[scalar-relativistic PBE0] pair of neutral S and Hf atoms in vacuum, lowest electronic state found, spin-unrestricted (remark: unlike r2SCAN's): N↑ − N↓ at 1.1 Å separation = 2
[scalar-relativistic r2SCAN] pair of neutral Ti and La atoms in vacuum, lowest electronic state found, spin-unrestricted: N↑ − N↓ at 0.8 Å separation = 1, N↑ − N↓ at 0.9 Å separation = 1, N↑ − N↓ at 1 Å separation = 1, N↑ − N↓ at 1.1 Å separation = 1, N↑ − N↓ at 1.2 Å separation = 3, N↑ − N↓ at 1.3 Å separation = 3